Simulation summary

In3AlN3Sb (#25), strained +2.4% in shear between [100] and [001] by DFT-PBEsol → density of electronic states g(E) within roughly 0.2 eV on either side of the Fermi level 0.160 states/eV per atom, ΔE vs. the undeformed cell 1.516 meV per atom, shear stress component 1.135 GPa